Calculated properties

At the r2SCAN ΔSCF on r2SCAN+rVV10 geometries level, a surface Ir atom (bonded to H and 9 Ir, and to C of the adsorbate; 0.1 Å above the adsorbate-free surface's top heavy atom) beside reacted dicobalt hexacarbonyl tert-butylacetylene (split into C10H9Co2O4 (on Ir), 2 × CO (on Ir) and H (on Ir)) on clean Ir(111) (surface concentration Γ = 0.63 nm⁻²) (remark: its lab check passed, but had no case like this; other products may be lower) shows an Ir 4f7/2 binding energy (referenced to the Fermi level, calibrated to one measured line) of 60.55 eV, an Ir 4f7/2 core-level shift with respect to the substrate line of -0.26 eV, an Ir 4f7/2 BE shift from the substrate line (initial-state part only) of -0.37 eV and a final-state component of the Ir 4f7/2 CLS (referenced to the substrate line) of 0.11 eV.